[r²SCAN] cubic MgAg2Au (space group F-43m): real part of the dielectric function at 633 nm = -17, dielectric loss factor ε″ at 633 nm wavelength = 2.9
[r²SCAN] tetragonal LaSc4Pd5 (space group P4/mmm): unscreened Drude plasma frequency ħω_p = 4.91 eV, minimum Drude plasma frequency over polarization directions = 2.45 eV, energy of the lowest-lying plasmon = 10.80 eV, plasmonic FOM (−Re ε/Im ε) at 633 nm = 0.61, αs (opaque sample) = 38 %, visible light transmittance of a 10 nm film = 46 %
[r²SCAN+U] BiCr(PO4)2 (space group P-3m1): me* (∥ ab) = 2.6 m_e, effective electron mass in the c direction = 7.3 m_e
[r²SCAN+U] tetragonal CaMg30TiO32 (space group P4/mmm): electric field gradient Vzz at Ca = -1.47 ×10²¹ V/m², Ca quadrupolar asymmetry parameter ηQ = 0.11, magnitude of the Ca quadrupole coupling constant = 1.45 MHz, maximum calcium nuclear quadrupole resonance (NQR) frequency = 0.309 MHz, electric field gradient Vzz at Ti = 5.23 ×10²¹ V/m², Ti quadrupolar asymmetry parameter ηQ = 0.54